Simulation summary

LaCoGeN in P4/nmm, tetragonal, neutral Co vacancy (VCo), 32-atom simulation cell, with respect to the elemental phases by r²SCAN+rVV10 -> formation energy 1.43 eV
Hf2PtAl2 in P4/mbm, tetragonal, neutral Al vacancy (VAl), 40-atom simulation cell, with respect to the elemental phases by HSE06 hybrid DFT (remark: doubtful: it includes the strain energy of another functional's geometry) -> formation energy 2.95 eV
V2Se3, neutral Se vacancy (site 3 of 3) in a sheet, 30-atom cell, V-rich by HSE06 hybrid DFT (remark: doubtful: it includes the strain energy of another functional's geometry) -> formation energy -0.01 eV
Ca2Pt2Pd2P3 in I-4m2, tetragonal, neutral Pd antisite on the P site (PdP) (4-fold site), 36-atom simulation cell, with respect to the elemental phases by HSE06 hybrid DFT (remark: doubtful: it includes the strain energy of another functional's geometry) -> formation energy 3.12 eV
ZnN2O6 in Pa-3, cubic, neutral O vacancy (VO), 36-atom simulation cell, with respect to the elemental phases by revTPSS (remark: doubtful: it includes the strain energy of another functional's geometry) -> formation energy 0.98 eV
indium monotelluride (InTe) in Fm-3m, cubic, neutral In vacancy (VIn), 32-atom cell, In-rich growth conditions by DFT (PBEsol) -> formation energy 0.48 eV
Ba2ScRuO6 in Fm-3m, cubic, neutral Sc self-interstitial (Sc_i), 30-atom simulation cell, with respect to the elemental phases by r2SCAN meta-GGA (remark: not the ground state; doubtful) -> formation energy -1.27 eV
Tl2PbHfS4 in C2/c, neutral S interstitial, 32-atom cell, from the pure elements by r2SCAN meta-GGA -> formation energy 1.16 eV
Hf3Ti2C2N3 in Imm2, orthorhombic, neutral C vacancy (VC) (next to 2 Hf and 4 Ti), 50-atom simulation cell, with respect to the elemental phases by BEEF-vdW (remark: doubtful: it includes the strain energy of another functional's geometry) -> formation energy 1.08 eV
Ni5Cu3In4 in P2/m, monoclinic, neutral Cu vacancy (VCu) (next to 2 Cu, 4 In and 6 Ni), 24-atom simulation cell, with respect to the elemental phases by DFT-LDA (remark: doubtful: it includes the strain energy of another functional's geometry) -> formation energy 1.27 eV
ordered In0.875Ga0.125P0.625As0.375 in P3m1, trigonal, neutral In vacancy (VIn) (site 2 of 7), 48-atom simulation cell, with respect to the elemental phases by AM05 (remark: doubtful: it includes the strain energy of another functional's geometry) -> formation energy 3.25 eV
Ir2CuZn in P4mm, tetragonal, neutral Zn antisite on the Ir site (ZnIr) (next to 8 Ir and 4 Zn), 32-atom simulation cell, with respect to the elemental phases by DFT (PBEsol) -> formation energy 0.05 eV
SrNiGe2 in R-3m, rhombohedral, neutral Sr vacancy (VSr), 32-atom simulation cell, with respect to the elemental phases by PET-OMat-S (machine-learned potential) -> formation energy 2.44 eV
ordered TaMoSe3.5Te0.5 in Pm, monoclinic, neutral Mo antisite on the Ta site (MoTa) (next to 4 Se and 2 Te), 24-atom simulation cell, with respect to the elemental phases by r2SCAN meta-GGA (remark: doubtful: it includes the strain energy of another functional's geometry) -> formation energy 0.29 eV
Al6As5Sb in C222, orthorhombic, neutral Al vacancy (VAl) (next to 3 As and 1 Sb), 24-atom simulation cell, with respect to the elemental phases by SCAN+rVV10 -> formation energy 3.71 eV
Pb3SnS4 in Pmn21, neutral S vacancy (site 1 of 3), 32-atom cell, from the pure elements by r2SCAN meta-GGA -> formation energy 2.35 eV
Sb2SSeTe, neutral Se vacancy in a sheet, 20-atom cell, from the pure elements by HSE06 hybrid DFT (remark: doubtful: it includes the strain energy of another functional's geometry) -> formation energy 1.52 eV
Pt2CuZn in R-3m, rhombohedral, neutral Zn vacancy (VZn), 36-atom simulation cell, with respect to the elemental phases by WC (remark: doubtful: it includes the strain energy of another functional's geometry) -> formation energy 1.46 eV
BaBe2ZnB2O6F2 in P-3, trigonal, neutral B antisite on the Be site (BBe), 42-atom simulation cell, with respect to the elemental phases by HSE06 hybrid DFT (remark: doubtful: it includes the strain energy of another functional's geometry) -> formation energy 5.02 eV
Sc2Mn3Fe in P6_3/mmc, hexagonal, neutral Mn antisite on the Fe site (MnFe), 36-atom simulation cell, with respect to the elemental phases by SevenNet-l3i5 (machine-learned potential) -> formation energy -0.02 eV
ordered Ta0.5Nb0.5WS4 in P-6m2, hexagonal, neutral Ta vacancy (VTa), 48-atom simulation cell, with respect to the elemental phases by TM (remark: doubtful: it includes the strain energy of another functional's geometry) -> formation energy 5.69 eV
Ti4NbAl11 in P4mm, tetragonal, neutral Ti vacancy (VTi) (site 4 of 4), 64-atom simulation cell, with respect to the elemental phases by r2SCAN meta-GGA -> formation energy 2.04 eV
ordered MgPbS1.75Se0.25 in C2/m, monoclinic, neutral S vacancy (VS) (site 4 of 4), 32-atom simulation cell, with respect to the elemental phases by DFT-LDA (remark: doubtful: it includes the strain energy of another functional's geometry) -> formation energy 2.78 eV
Ba2Cu4SnSb3 in P-4m2, tetragonal, neutral Ba vacancy (VBa), 30-atom simulation cell, with respect to the elemental phases by r2SCAN meta-GGA -> formation energy 3.97 eV
MgPt2In in I4/mmm, neutral Pt-on-Mg antisite, 32-atom cell, from the pure elements by r2SCAN meta-GGA -> formation energy 0.99 eV
InMnGaF6 in P312, trigonal, neutral Li in an interstitial position (Li_i), 27-atom simulation cell, with respect to the elemental phases by OFR2 (remark: doubtful: it includes the strain energy of another functional's geometry) -> formation energy -0.71 eV
ordered Sn0.5Ge0.5Se2 in P-42c, tetragonal, neutral Ge vacancy (VGe), 24-atom simulation cell, with respect to the elemental phases by SevenNet-0+D3(BJ) (machine-learned potential) -> formation energy 1.66 eV
TaNb5As2P4 in P1, neutral As-on-Nb antisite (site 3 of 5), 48-atom cell, from the pure elements by DFT (PBEsol) -> formation energy 4.00 eV
Sc4Ir2PdZn in R-3m, neutral Zn vacancy, 32-atom cell, from the pure elements by HSE06 hybrid DFT (remark: doubtful: it includes the strain energy of another functional's geometry) -> formation energy 0.53 eV
Ba2PI in R-3m, rhombohedral, neutral P antisite on the I site (PI), 28-atom simulation cell, with respect to the elemental phases by r2SCAN meta-GGA -> formation energy 4.31 eV
Ti4Co7Ge6 in Im-3m, cubic, neutral H in an interstitial position (H_i), 34-atom simulation cell, with respect to the elemental phases by DFT-LDA (remark: doubtful: it includes the strain energy of another functional's geometry) -> formation energy -0.17 eV
La2Ru3CoGa4 in P-4m2, neutral La interstitial, 30-atom cell, from the pure elements by HSE06 hybrid DFT (remark: doubtful: it includes the strain energy of another functional's geometry) -> formation energy 1.05 eV